First-principles data

| Crystal | Symmetry | Case | Method | Remark | Result |
|---|---|---|---|---|---|
| a-HfO2 functionalized with OH at 6.7 groups/nm² | - | surface O atom (bonded to Hf, and to Si of the adsorbate; accepting an H bond from O; 0.1 Å above the adsorbate-free surface's top heavy atom) beside reacted Si(nPr)Cl3 (split into C3H7Cl2Si (on O) and Cl (on Hf)), surface concentration Γ = 0.84 nm⁻² | r²SCAN on r²SCAN+rVV10 geometries | one small patch, and a learned potential made the glass; other products may be lower | Bader atomic charge q(O) in the electronic ground state -1.50 e; Bader charge on core-ionised O, counting the hole's positive charge -0.87 e |
| atomic C on the Ir(111) surface | - | 1.7 C atoms/nm², most stable site | RPBE on rescaled rev-vdW-DF2 geometries | the same calculation in rev-vdW-DF2 missed its lab check on pure metals | C adatom binding energy (gas reference: CH4 − 2 H2, exothermic negative) 1.74 eV |
| H interstitial in amorphous InGaZnO4 (cooling rate 3 K/ps) | - | number of atoms: 168, sample index: 7 | HISS | a learned potential made the glass; the activation energy is too high, to judge by measurements | percolation barrier for migration, referenced to the deepest site, charge +1 1.17 eV |
| second intermediate in the aqueous cleavage of the Si-C bond of SiF3-CH3 (a cluster model of a low-k organosilicate) by F⁻ | - | 1 further explicit water, etchant at 1 mol/L, associative path; at this point: adduct | ωB97M-V/SMD//B3LYP-D4 | - | Wiberg bond index of the Si–C bond to the leaving group 0.73; charge of the central Si in Knizia's intrinsic atomic orbital scheme 1.92 e; leaving C atom charge (IAO) -0.93 e; Wiberg bond index of the newly formed Si–O bond 0.19 |
| ferroelectric Pca2_1 Hf0.5Zr0.5O2(111) film sandwiched between Co(0001) electrodes under short-circuit conditions | - | single-domain ordered-alloy slab with 6 cation planes, hexagonal close-packed cobalt strained to match it, abrupt contacts, P = 0 for cubic fluorite | LDA on r²SCAN+rVV10 geometries | the same calculation in HSE06 missed its lab check | conduction-band offset from the electrode Fermi level (P away from the interface) 1.36 eV; electron barrier height for polarization directed toward the interface 1.34 eV; Schottky barrier for holes ΦBp (P away from the contact) 2.61 eV; Φp (P pointing toward the interface) 2.63 eV |
| gas-phase dissociative electron attachment e⁻ + AlMe(nBu) → AlMe + nBu⁻ | - | - | ωB97M-V//ωB97X-D3(BJ) | not checked against measurements | thermochemical threshold at 0 K 1.59 eV |
| CH2CH* → CH2* + CH* on Ni/Si-terminated NiSi(111) | - | - | harmonic transition-state theory on optB88-vdW//rev-vdW-DF2 | the same calculation in rev-vdW-DF2 missed its lab check on barriers; the barrier may be too low, as DFT didn't follow the whole path | log10 of the forward rate constant in s⁻¹ at 200 °C -6.7; log10 of the forward rate constant in s⁻¹ at 300 °C -3.2; log10 of the forward rate constant in s⁻¹ at 400 °C -0.7; 300 °C reverse rate constant per site at unit coverages, log10(k/s⁻¹) -0.5 |
| the aqueous reaction NH3 + W(O)2(OH)(OW(O)2(OH)) → W(O)2(OH)(NH2) + W(O)2(OH)2 | - | undissociated molecules at 1 mol/L in pure water, no explicit solvent | PBE0-D3(BJ)/SMD//B3LYP-D4 | checked against only a few measurements | free-energy change ΔG from reactants to products at 25 °C 16.0 kJ/mol |
| α-cristobalite SiO2(101) with a single-silanol density of 4.9 × 10^14 cm⁻² | - | etch step (*O)2(*S)SiF + HF(g) + H2O(g) → (*O)(*S)SiF2 + *OH + H2O(g) (HF breaking the Si-O back bond, with H2O as the proton's relay; S in place of one of the site's O neighbours), surface unit cell of 1.63 nm² | ωB97M-V//r²SCAN+rVV10 | r2SCAN+rVV10 missed its lab check on barriers; a better way to the gas may need less | overall barrier including desorption (largest rise from any state to a later one) 1.22 eV |
| interstitial O near the interface of SiO2 on Si3N4 | - | 5.5 Å into the amorphous SiO2 from interface 1, bonded to 2 Si at charge 0, bonded to 2 Si at charge -2 | HISS | one site in one model; a metastable level in HSE06; the defect moves or rebonds away from this site; the same calculation in HSE06 missed its lab check | Et − Ev (0/-1), a-Si3N4 2.06 eV |
| reaction CHC* → CH* + C* on Al/Sc-terminated Al3Sc(111) precovered with 13.8 Al per nm² | - | 1.16 nm² surface supercell | optB88-vdW//rev-vdW-DF2 | the same calculation in rev-vdW-DF2 missed its lab check on clean surfaces' barriers; the barrier may be too high, as the path starts above the reactants' lowest state | Ea from the adsorbed reactant 0.91 eV; reverse reaction barrier with respect to separately adsorbed products 1.93 eV; change in transition-state energy from the clean surface, with both energies relative to the gas -0.25 eV |
| otherwise H-passivated Si(001)-(2×1) surface | - | band of the antisymmetric B-H stretch of BH2 bonded to Ge and Si (one mode per cell) at the reacting site after the step BH3(g) → BH2* + H* (at the two atoms of one dimer (bare Si and bare Ge)), 2.4 nm² supercell | rev-vdW-DF2 | not checked against measurements; the product may have lower forms | per-cell infrared absorption intensity for light polarized normal to the surface 0.0 km/mol |
| elementary step *SiHN(C(CH3)(NCH(CH3)2))(CH(CH3)2) → *SiN(C(CH3)(NCH(CH3)2))(CH(CH3)2) + *H on the Co/Si termination of CoSi(100) | - | - | harmonic transition-state theory on RPBE//rev-vdW-DF2 | - | log10 of the forward rate constant in s⁻¹ at 200 °C 13.0; log10 of the forward rate constant in s⁻¹ at 300 °C 13.1; log10 of the forward rate constant in s⁻¹ at 400 °C 13.1; 300 °C reverse rate constant per site at unit coverages, log10(k/s⁻¹) 11.2 |
| bare Ru(0001) | - | reaction HfCp(NMe2)3 → C11H22HfN3* + H* (by C-H scission; HfCp(NMe2)3 = (cyclopentadienyl)tris(dimethylamido)hafnium) at a full inhibitor layer of butanethiol (bound by BuSH → C4H9S* + ½ H2; 5.7 per nm²), 1.57 nm² cell, gas at 10 Pa | transition-state theory on rev-vdW-DF2//r²SCAN+rVV10 | not checked against measurements; a surface atom is drawn up, over an unknown barrier; from a constrained structure, not a true saddle; the final products' energy is unknown; the inhibitors move aside, over an unknown barrier; with estimated vibrations | base-10 logarithm of the per-site net rate in s⁻¹ at 150 °C, assuming no competing reactions -73.8; base-10 logarithm of the per-site net rate in s⁻¹ at 250 °C, assuming no competing reactions -61.1; base-10 logarithm of the per-site net rate in s⁻¹ at 350 °C, assuming no competing reactions -52.3 |
| gas-phase dissociative ionization e⁻ + GeMe2(tBu) → GeMe2 + tBu⁺ + 2 e⁻ | - | - | ωB97M-V//ωB97X-D3(BJ) | not checked against measurements; a structure keeps a stray imaginary mode | thermochemical threshold at 0 K 8.26 eV |
| the reaction Rh(acac)2* → Rh(CH3C(O)CHC(CH2)O)(acac)* + H* on Rh(111) | - | acac: acetylacetonate | r²SCAN+rVV10//rev-vdW-DF2 | this method puts whole depositions too far uphill; the slab's lower magnetic state isn't used | reaction energy E_rxn, non-interacting separate adsorbates -0.53 eV |
| LaPdO3 | Pnma | r2SCAN structure, axes c < a < b | DFT-r2SCAN | - | Fermi velocity averaged over the Fermi surface 4.25 ×10⁵ m/s |
| gaseous Fe(CO)4(OH2)⁺ | - | doublet, cation of: aquatetracarbonyliron | ωB97X-D3(BJ) | - | shortest center-to-ligand Fe-C distance 1.846 Å; longest centre–ligand distance r_max(Fe–C) 1.946 Å; distance between the central Fe atom and a coordinating O atom 2.065 Å; min ∠C-Fe-C 88 deg; widest angle at iron between two Fe–C bonds 172 deg; smallest ∠(C–Fe–O) 90 deg |
| bixbyite In2O3 | - | substitutional Ru impurity at the In site (Ru_In), ground-state structure at each charge state q | DFT-HSE06 | the supercell may bias an open shell's anisotropy; not checked against measurements | minimum eigenvalue of the elastic dipole tensor P(q = +1), electron chemical potential at the VBM (positive for a defect that expands the host) -7.9 eV; middle eigenvalue of the elastic dipole tensor, charge state +1, EF at the valence band maximum (positive for lattice expansion) -6.0 eV; largest elastic dipole eigenvalue at charge +1, Fermi energy at the valence-band maximum (positive if the lattice expands) -5.4 eV |
| ZrO2:Y,Ga (P21/c monoclinic), Y on 6.25% and Ga on 6.25% of cation sites, compensating vacancies on 3.12% of O sites | - | fully relaxed, single Zr28Y2Ga2O62 SQS | r²SCAN+rVV10 | - | mean Born effective charge on Y atoms 3.93 e; mean Born effective charge on Zr atoms 5.23 e; mean Born effective charge on Ga atoms 3.50 e; mean Born effective charge on O atoms -2.60 e |
| O vacancy near the amorphous Al2O3/amorphous SiO2 interface | - | z = 2.1 Å into a-Al2O3 (z = 0 at interface 2), bonding neighbors: 3 Al | DFT-HSE06 | one site in one model; this method missed its lab check | one third of the trace of the 27Al hyperfine tensor A, atom with the most spin, charge state +1 543.7 MHz |
| amorphous Si3N4 with one added Tl atom | - | net charge +2, Fermi energy at midgap, cell average over ground-state sites | DD-PBE0 on r²SCAN geometries | not checked against measurements; a learned potential made the glass; charge or spin leaves the guest in some cells; the guest binds to a flaw of the glass in some cells; the glass settled further in some cells | solution energy with a gas-phase Tl atom as reference 1.44 eV |
| C40 VSi2 | P6222 | - | RPBE//rev-vdW-DF2 | - | enthalpy of formation at 298 K (harmonic approximation) -0.453 eV/atom |
| N-site O impurity paired with one Ga vacancy at the (21-30) wall between 180° domains in wurtzite GaN | - | array of kinks spaced 2.5 cells apart on an IDB*, wall moves as the kinks move, defect of charge -2 with its members at (0.333, 0.667, 0) and (-0.333, 0.333, 0) of the non-polar parent cell, wall area 87 Å²/defect | PBEsol on r²SCAN+rVV10 geometries | not checked against measurements; uncorrected for its images' field, which can attract the wall | trapping energy of the defect at the domain wall, positive if attractive 0.579 eV; energy difference between the two domains (absolute value) 0.000 eV |
| amorphous In-Ga-Zn-O (In:Ga:Zn = 1:3:6) | - | O atom (bonded to 4 Zn; 2.72 Å from the defect) at interstitial H (charge -1; as H on metal; nearest metals Zn at 1.6 Å, Zn at 1.7 Å, Zn at 2.7 Å, Zn at 3.0 Å and Zn at 3.0 Å) | DFT-r2SCAN | not checked against measurements; a learned potential made the glass; usually not the lowest form at this charge; without the cell's charged background, about 0.2 eV higher per unit of positive charge; with the core hole its sign may differ | initial-state O 1s binding energy relative to the average for oxygen in the defect-free film -0.20 eV; initial-state O 1s core-level binding energy shift relative to the same atom in the defect-free structure -0.30 eV |
| reaction Ni(CH2CHCH2)(Cp)* → Ni(Cp)* + CH2CHCH2* on Ni-terminated δ-Ni2Si(100) (axes b < a < c) | - | - | harmonic transition-state theory on RPBE//rev-vdW-DF2 | the saddle is mainly another motion than the bond's breaking | log10 of the forward rate constant in s⁻¹ at 200 °C 11.4; log10 of the forward rate constant in s⁻¹ at 300 °C 11.7; log10 of the forward rate constant in s⁻¹ at 400 °C 11.9; 300 °C reverse rate constant per site at unit coverages, log10(k/s⁻¹) 5.3; base-10 logarithm of the reactive sticking coefficient at 300 °C 0.0 |
| pristine molybdenum (110) substrate | - | Cl atom (in Cl4Ta; bonded to Ta, and to 2 Mo of the surface; one of 2 alike) of the adsorbed product of the step TaCl5 → TaCl4* + Cl*, surface concentration Γ = 0.89 nm⁻² | PBEsol ΔSCF on r²SCAN+rVV10 geometries | not checked against measurements; the product may have lower forms | ΔEB(Cl 2p3/2) vs. the mean for inequivalent Ta-bound Cl in TaCl5(g) after adding the work function Φ of the adsorbate-free surface -1.96 eV |
| Cl-doped puckered SnSe monolayer, Cl on the Se sublattice, free-standing | - | - | DFT-HSE06 | depends on the cell's size; the same atoms are lower as another defect; one charge is never the lowest in HSE06 (negative U); such values missed their lab check | acceptor ionization energy (0/1-) 1.08 eV; (0/1-) defect level below the bottom of the conduction band 0.52 eV; CTL (0/-1) w.r.t. vacuum -3.70 eV |
| reactant complex of the gas-phase ligand exchange Cu(Me-amd) + Si2H6 → CuH + CH3NC(CH3)N(CH3)SiH2SiH3 | - | singlet; Me-amd: N,N'-dimethylacetamidinate | PW6B95-D3(BJ)//ωB97X-D3(BJ) | not checked against measurements | enthalpy relative to the separated reactants at 298 K -101.2 kJ/mol |
| non-polar orthorhombic (Pbcn) HfO2 with Mg on 3.12% of the cation sites and compensating vacancies on 1.56% of the O sites | - | stress-free, one quasi-random Hf31MgO63 cell | r²SCAN+rVV10 | - | unit-cell volume per cation site 36.36 Å^3 |
| gas-phase reaction ZrCl3(OCH2CF3)⁻ → ZrCl2(OCH2CF3)⁻ + Cl | - | - | ωB97M-V//ωB97X-D3(BJ) | not checked against measurements | ΔE of dissociation at 0 K 5.10 eV |
| amorphous In-Ga-Zn oxide (In:Ga:Zn = 1:1:2) | - | Ga atom (neighbours O at 1.82, 1.82, 1.87 and 1.88 Å; nearest metal Zn at 3.04 Å; 3.81 Å from the defect) at an O vacancy (charge +1; the missing O was bonded to 1 In, 1 Ga and 2 Zn; nearest metals In at 1.6 Å, Zn at 2.3 Å, Zn at 2.5 Å, Ga at 2.7 Å and Zn at 3.5 Å) | HSE06 on r²SCAN geometries | a learned potential made the glass; this form is never the stable one in HSE06 | atomic s spin population ρs in the PAW sphere -0.001 electrons; p-projected spin density integrated over the atomic PAW sphere -0.002 electrons; d-projected spin population within the atomic PAW sphere 0.001 electrons |